DFT results

- α-cristobalite SiO2(101) with 4.9 single silanols per nm², etch step (*NH)2(*O)SiF + HF(g) + HF(g) → (*NH)(*O)SiF2···*NH2 + HF(g) (HF adding across the Si-N back bond, with a second HF as the proton's relay; NH in place of two of the site's O neighbours), 1.63 nm² cell: r2SCAN+rVV10 length of the newly formed Si-F bond in the product 1.68 Å, length of the newly formed N-H bond in the product 1.02 Å